Calculated properties

| Formula | System | Functional | Remark | Result |
|---|---|---|---|---|
| bimolecular oxidative-addition reaction between Pt(CH3)2(CO)2(g) and Cl2(g) producing Pt(CH3)2Cl2(CO)2(g) | - | PW6B95-D3(BJ) on a saddle from the learned potential OrbMol-v2 | not checked against measurements; DFT didn't confirm this saddle | electronic energy of the singlet transition state relative to the separated reactants 104.8 kJ/mol |
| the gas-phase oxidative addition MoCl4 + Cl2 → MoCl6 | - | PW6B95-D3(BJ) on a saddle from the learned potential OrbMol-v2 | not checked against measurements; DFT didn't confirm this saddle | electronic energy of the singlet transition state relative to the separated reactants 53.5 kJ/mol |
| ligand-exchange pathway from RhH2Cl + BH3 to RhH3 + BH2Cl in the gas phase | - | PW6B95-D3(BJ) on a saddle from the learned potential OrbMol-v2 | not checked against measurements; DFT didn't confirm this saddle | electronic energy of the singlet transition state relative to the separated reactants -108.1 kJ/mol |
| gas-phase reaction Hf(CH3)2Cp2 + Si(OH)(OSiH3)3 → Hf(CH3)2Cp(OH) + Si(OSiH3)3(cyclo[CHCHCHCHCH]) | second reactant: a molecular model of a lone silanol; surface modeled: silica | ωB97M-V on a saddle from the learned potential OrbMol-v2 | not checked against measurements; DFT didn't confirm this saddle | electronic energy of the singlet transition state relative to the separated reactants 126.1 kJ/mol |
| gas-phase ligand exchange Ir(acac)(CO)2 + Zn(C2H5)2 → Ir(C2H5)(CO)2 + Zn(C2H5)(acac) | acac: acetylacetonate | PW6B95-D3(BJ) on a saddle from the learned potential OrbMol-v2 | not checked against measurements; DFT didn't confirm this saddle | electronic energy of the singlet transition state relative to the separated reactants -18.6 kJ/mol |
| the gas-phase addition RuOF4 + SiH2Cl2 → Ru(SiH2ClO)ClF4 | - | PBE0-D3(BJ) on a saddle from the learned potential OrbMol-v2 | not checked against measurements; DFT didn't confirm this saddle | electronic energy of the transition state with respect to the separated reactants, triplet pathway 122.2 kJ/mol |
| formation of SiCl(CH2)(CH3)2 and HF from SiCl(CH3)3 and a free F atom via gas-phase abstraction | - | r2SCAN-D4 on a saddle from the learned potential OrbMol-v2 | not checked against measurements; DFT didn't confirm this saddle | electronic energy of the doublet transition state relative to the separated reactants -8.7 kJ/mol |
| gas-phase ligand-exchange reaction Mo(N(CH3)2)4 + SiH2I2 → Mo(N(CH3)2)3I + SiH2IN(CH3)2 | - | r2SCAN-D4 on a saddle from the learned potential OrbMol-v2 | not checked against measurements; DFT didn't confirm this saddle | Eel(TS) − Eel(separated reactants) for singlet step 1 of 2 -1.1 kJ/mol |